Computed values

SiGeSe4O12 [P-1, triclinic] by r2SCAN+D3(BJ) → average ε_∞ 3.340, isotropically averaged refractive index n(λ → ∞) 1.828
AgLi4NBr2 [R-3m, rhombohedral] by DFT (r2SCAN) (remark: doubtful) → average ε_∞ 4.611, isotropically averaged refractive index n(λ → ∞) 2.147
Mg3Zn3S2Te2Se2 [Cm, monoclinic] by DFT (r2SCAN) → average ε_∞ 5.437, isotropically averaged refractive index n(λ → ∞) 2.332
Li2AgAuZrS4 [I222, orthorhombic] by DFT (r2SCAN) → average ε_∞ 5.305, isotropically averaged refractive index n(λ → ∞) 2.303
barium carbide [C2/c, monoclinic] by DFT (r2SCAN) → average ε_∞ 3.366, isotropically averaged refractive index n(λ → ∞) 1.835
Rb2Cu2OSe [Amm2, orthorhombic] by DFT (PBEsol) (remark: doubtful) → average ε_∞ 4.287, isotropically averaged refractive index n(λ → ∞) 2.071
Al2GeSe [I-42d, tetragonal], +3% equibiaxial strain in (001), other strain components zero by DFT (PBEsol) (remark: doubtful) → average ε_∞ 11.49, isotropically averaged refractive index n(λ → ∞) 3.390
CaSrNF [R3m] by EV93 → average ε_∞ 4.143, isotropically averaged refractive index n(λ → ∞) 2.035, birefringence Δn (n_e − n_o) -0.303
Ca4As2BrI [R-3m], on the lattice of Sr4As2BrI by DFT (PBEsol) → average ε_∞ 5.872, isotropically averaged refractive index n(λ → ∞) 2.423, birefringence Δn (n_e − n_o) -0.182
MgCaZn3Te5 [Imm2, orthorhombic] by SG4 → average ε_∞ 7.331, isotropically averaged refractive index n(λ → ∞) 2.708
SrCu2O2 [I41/amd, tetragonal], +0.8% axial strain in the [110] direction by r2SCAN+D4 (remark: doubtful: the differences between the cells may be largely numerical noise or rounding) → average ε_∞ 5.581
KInCl2 [R-3m, rhombohedral] by DFT (PBEsol) (remark: doubtful) → average ε_∞ 3.605, isotropically averaged refractive index n(λ → ∞) 1.899